harmonic transition-state theory on rev-vdW-DF2 predicts that the reaction Mo((CH3)3CN)2(N(CH3)2)2* → Mo((CH3)3CN)2(N(CH3)2)* + N(CH3)2* on Si-terminated Mo3Si(110) (remark: this method missed its lab check on barriers; the barrier may be far too high, as the path may not begin at the reactant's lowest pose) has a base-10 logarithm of the forward reaction rate constant in s⁻¹ at 200 °C of 4.1, a base-10 logarithm of the forward reaction rate constant in s⁻¹ at 300 °C of 5.7 and a base-10 logarithm of the forward reaction rate constant in s⁻¹ at 400 °C of 6.9. HSE06-D3(BJ) on r²SCAN+rVV10 geometries gives one Ne atom on free-standing graphene with a divacancy whose 4 rim atoms each carry one H (remark: r2SCAN+rVV10 missed its lab check on the few such cases measured) an adsorption energy E_ads in the physisorbed state (negative when bound) of -0.037 eV. ωB97M-V//r²SCAN+rVV10 gives the etch step PF3(g) → F (on 1 Ni) + PF2 (on 1 O), which forms POF2, where the POF2 is held as an anion (PF3 breaking its P-F bond) on unpassivated NiO(100) surface (surface area of 1.38 nm² per cell) (remark: not checked against measurements; no Hubbard U) an activation energy barrier, intermediate as reference of 1.07 eV, a transition-state energy vs. reactants at infinite separation of 0.19 eV, an activation energy of the reverse reaction, measured from an intermediate of 0.74 eV and a maximum energy climb along the reaction path, from any state to a later one of 1.07 eV. r²SCAN+rVV10 predicts that a C atom (bonded to 3 H and Ga; C-Ga 2.01 Å; one of 2 alike) of intact adsorbed GaMe3 on bare, unpassivated (110) GaAs (adsorbed at an areal density of 0.74/nm²) (remark: at best metastable, as a reacted form is lower) has a length of the shortest carbon–hydrogen bond of 1.09 Å, a largest bond length d(C–H) of 1.10 Å and a height above the topmost non-hydrogen atom of the adsorbate-free surface of 1.7 Å. LAK on r²SCAN geometries predicts that an O atom (bonded to 2 In and 1 Ga; 2.68 Å from the defect) at interstitial H (charge +1; as a hydroxyl; nearest metals In at 2.7 Å, In at 2.7 Å, In at 2.9 Å, Zn at 3.1 Å and In at 3.1 Å) in amorphous indium gallium zinc oxide with an atomic ratio of In:Ga:Zn = 10:1:1 (remark: such values missed their lab check; a learned potential made the glass) has a ¹⁷O quadrupolar coupling constant C_Q of -3.86 MHz. PBEsol on rescaled r²SCAN geometries gives Br trapped at a vacancy of Si in Ni3Si (Pm-3m) (Br next to 12 Ni, including the vacancy's formation, Br taken from Br2 gas, removed Si referred to the pure element) (remark: not checked against measurements) a heat of solution without zero-point correction of 4.57 eV and an E_sol incl. r2SCAN ZPE of 4.59 eV. TASK on r²SCAN geometries gives heavily doped InGaZnO₄ (R3m) in which 1.4×10²¹ phosphorus atoms per cm³ replace 11.1% of the gallium atoms (Ga and Zn ordered into separate layers, periodic C_1h impurity centers in the neutral charge state, lattice vectors from r2SCAN before doping, SOC off) (remark: the same calculation in HSE06 missed its lab check; another form is close in energy, and other methods may prefer it) a theoretical band gap change of the undoped host at the same electron concentration in a jellium background of -0.064 eV, a blue shift of the absorption edge of the undoped host at the same electron concentration in jellium of 1.755 eV, an optical effective mass of the undoped host with the same number of electrons added in a jellium background of 0.624 m_e and a bare free-carrier plasmon energy of the impurity-free host with the same number of added electrons in jellium of 2.45 eV. PBEsol + non-self-consistent spin-orbit coupling gives a freestanding 0.68 nm thick membrane with (111) surface orientation, made of platinum (Fm-3m) (3 layers of atoms, upper face decorated with ordered chlorine adatoms (7.5 nm⁻²), J ∥ [10-1], T = 300 K) (remark: not checked against measurements; the adsorbed atoms are so close that they probably repel and overlap) a width-normalised ballistic conductance for a chemical potential shift of -0.2 eV of 11.7 G₀/nm, a width-normalised ballistic conductance for a chemical potential shift of -0.1 eV of 11.3 G₀/nm, a width-normalised ballistic conductance for a chemical potential shift of +0.1 eV of 11.1 G₀/nm and a width-normalised ballistic conductance for a chemical potential shift of +0.2 eV of 10.9 G₀/nm. PBEsol gives Ga substituting for Al at the Σ9 (221)[1-10] symmetric tilt grain boundary in fcc Al (one Ga atom per 0.48 nm² of boundary, pulled along its normal at 0 K with the lateral lattice held, 80-site bicrystal 5.6 Å across at its narrowest with boundaries 14 Å apart, strain counted from the clean bicrystal's length, tension positive) (remark: not fully relaxed; a rearranged structure's, as it has already given way in part) a normal stress at 31.5% strain of 6.3 GPa and a normal stress at 33% strain of 6.2 GPa. HSE06 predicts that N replacing O near the interface of an amorphous HfO₂ layer on amorphous In₃GaZn₂O₈ (layer: amorphous HfO₂, distance from interface 1: 0.5 Å, bonded atoms: 2 Hf + 1 In + 1 Zn) (remark: one site in one model) has a M_tot (spin) for charge state +1 of 0.00 Bohr magnetons, a nearest-neighbor distance of the N atom, to O, charge state +1 of 1.495 Å and an IAO-based partial atomic charge on N at total charge +1 of -0.77 e. LDA predicts that the polar Pca2₁ phase of ZrO₂ with 6.25 cat.% Ge and 6.25 cat.% Sn (no applied stress, random alloy modelled by one Zr₂₈Ge₂Sn₂O₆₄ SQS, single-domain, axis convention: 1 the longest axis, 3 parallel to P on the fluorite-referenced branch) (remark: not checked against measurements) has an effective piezoelectric coefficient d33,f of a clamped film along c of -6.32 pm/V. PBEsol on HSE06 geometries predicts that the complex formed by S incorporated on the C sublattice and Ti incorporated on the Si sublattice in 4H-silicon carbide (4H polytype, charge 0, spin 1, on the quasi-cubic site of C and the quasi-cubic site of Si, about C3v symmetry, nucleus: C with 4 Si at 1.87 to 1.89 Å, 4.06 Å from the atom with the most spin, mean of 6 alike) has an isotropic ¹³C hyperfine coupling constant of 8.92 MHz, an anisotropic ¹³C HFC A_aniso (A∥ = A_iso + 2A_aniso) of 0.46 MHz and a spin-up minus spin-down electron count in the atom's Voronoi cell of 0.011 electrons. rev-vdW-DF2 gives the reaction Si2H6* → SiH3SiH2* + H* on Co/Si-terminated CoSi(100) precovered with 8.5 Cl per nm² (1.17 nm² cell) (remark: the layer rearranges into a higher form than its reference, and a lower one may exist) a silicon-hydrogen distance in the activated complex (bond being broken) of 2.09 Å, a ν_imag of the transition state (magnitude, slab frozen) of 508 1/cm, a net adsorbate charge at the transition state from Bader analysis of 0.08 e and an E_ZPE(TS) − E_ZPE(IS) of -0.05 eV. r2SCAN predicts that an O atom (bonded to 3 Ga; 3.34 Å from the defect) at an O vacancy with one H 4.1 Å away (charge -1; as H on metal; the missing O was bonded to 2 Ga and 1 Zn; the metals nearest to the vacant site are Zn at 1.3 Å, Ga at 1.4 Å, Ga at 2.5 Å, Ga at 3.3 Å and Ga at 3.7 Å) in amorphous ternary oxide containing gallium and zinc in a mole ratio of 2 to 1 (remark: such values missed their lab check; a learned potential made the glass; metals trap two of the electrons; includes a lasting rearrangement of the glass) has a ¹⁷O quadrupolar coupling constant C_Q of 5.86 MHz and an electric-field-gradient (EFG) asymmetry η of 0.52. PBEsol on HSE06 geometries gives Ti on Hf's site next to interstitial H in HfO2 (Pca21) (charge -2, spin 1/2, about C1 symmetry, nucleus: Hf with 7 O at 2.05 to 2.22 Å, 3.4 Å from the atom with the most spin) (remark: hardly checked against measurements for such a metal; the electron may be partly the host's own; the isotropic part lacks core polarization) an isotropic component of the ¹⁷⁷Hf hyperfine tensor of 7.50 MHz and a dipolar ¹⁷⁷Hf hyperfine coupling constant T (A∥ = a_iso + 2T) of -0.12 MHz. HSE06 predicts that an Ar interstitial in HZO (Cmmm) (remark: this charge state isn't settled) has a nearest-neighbour distance d_NN of Ar (neighbour: O), charge 0 of 2.42 Å and a nearest-neighbour distance d_NN of Ar (neighbour: O), charge -2 of 2.41 Å. r²SCAN+rVV10 gives one CH4 molecule in amorphous TiSi2O6 (at one cell's bottleneck, in a ring of 1 Ti, 7 Si and 8 O atoms, centred 1.74 Å from the nearest atom of the undisturbed glass, closest contact H to O 2.19 Å, at the transition state) (remark: a learned potential made the glass) a 7th highest harmonic frequency of the guest (host atoms fixed) of 1360 1/cm, a 8th highest harmonic frequency of the guest (host atoms fixed) of 1350 1/cm, a 9th highest harmonic frequency of the guest (host atoms fixed) of 1350 1/cm, a 10th highest harmonic frequency of the guest (host atoms fixed) of 490 1/cm, a 11th highest harmonic frequency of the guest (host atoms fixed) of 450 1/cm and a 12th highest harmonic frequency of the guest (host atoms fixed) of 390 1/cm. LAK on r²SCAN geometries gives an O atom (bonded to 3 In; 3.00 Å from the defect) at an O vacancy holding one H (charge +1; as H on metal; the missing O was bonded to 2 In and 1 Ga; nearest metals In at 2.0 Å, Ga at 2.0 Å, In at 2.1 Å, Ga at 3.2 Å and Zn at 3.6 Å) in amorphous indium gallium zinc oxide with an atomic ratio of In:Ga:Zn = 2:1:2 (remark: such values missed their lab check; a learned potential made the glass; includes a lasting rearrangement of the glass) a ¹⁷O quadrupolar coupling constant C_Q of 3.57 MHz. HISS predicts that the Ga_Al substitutional defect near the Al₂O₃/GaN(0001) interface (1.1 Å deep in a-Al₂O₃ on N-face GaN (000-1), interface 2, 1 N + 4 O neighbours) (remark: one site in one model; shallow levels aren't counted) has a preferred charge state in the p-type limit (Fermi level at the GaN VBM) of 1 e and a stable defect charge state at E_F = E_C of GaN of 0.00 e. r²SCAN with HSE06 band edges gives a Ni interstitial in zircon (ZrSiO₄) (remark: a lower state may be missing; less sure for a partly filled d or f shell; the carriers may be the host's own; a charge may not be stable; the host's gap may be too narrow) a trap level E_t − E_v (2-/0) of 5.74 eV and a trap depth E_c − E_t (2-/0) of 0.71 eV. ωB97X-D3(BJ) predicts that the gas-phase addition reaction Ru[C(CH2)3](CO)₂ + PH₃ → RuH(PH₂)[C(CH2)3](CO)₂ (tmm: trimethylenemethane) (remark: a species has a lower, rearranged form; a species is a high-lying triplet, not what would really form) has a r(P···H) in the product (cleaved bond) of 2.85 Å, a Mayer bond order of the broken P-H bond in the product of 0.00, a r(Ru–P) for the bond formed in the product of 2.27 Å, a Mayer bond order (MBO) of the newly formed Ru–P bond in the product of 1.12, a r(Ru–H) for the bond formed in the product of 1.59 Å and a Mayer bond order (MBO) of the newly formed Ru–H bond in the product of 0.80. rev-vdW-DF2 on r²SCAN+rVV10 geometries predicts that single Hf adatom on suspended monolayer 1H (trigonal prismatic) MoS₂ with one Mo site occupied by Re (remark: the same calculation in r2SCAN+rVV10 missed its lab check; a lower state that displaces an atom of the sheet isn't counted) has an E_sheet + E_free atom − E_sheet+atom at the most stable site of 4.33 eV and an energy of the lowest-energy site referenced to the adatom on the pristine sheet of -1.71 eV. PBEsol gives a 2-atom Nb cluster on bare cubic TaN(100), distorted (lowest flat-lying form) (remark: a soft, vacancy-free slab, unlike the real crystal) a minimum Nb–Nb distance within the cluster of 2.37 Å, a min. distance to a surface nitrogen atom of 2.02 Å, a cluster charge by Bader (QTAIM) partitioning of 0.55 e, a m_s of the cluster (Hirshfeld, net) of 0.0 Bohr magnetons and an energy to detach the cluster from the support with its shape held frozen (positive if bound) of 7.80 eV. HSE06-D3(BJ)//r²SCAN+rVV10 predicts that the etch step (*GeH)(*Si)2SiH + H2O2(g) → (*Si)2SiH(OH) + *GeH(OH) (H2O2 breaking the Si-Ge dimer bond) on H-terminated Si₀.₅Ge₀.₅(100)-(2×1) with one H per dimer atom (Si site, nearest neighbors before the step: H 1.49 Å, Si 2.35 Å, Si 2.36 Å, Ge 2.46 Å, bond broken: 2.46 Å, cell area: 1.22 nm²) (remark: not checked against measurements; one random arrangement of the alloy) has an energy change on adsorption of the intact reactant (negative if bound) of -0.23 eV and an E_rxn (product minus isolated reactants) of -4.55 eV.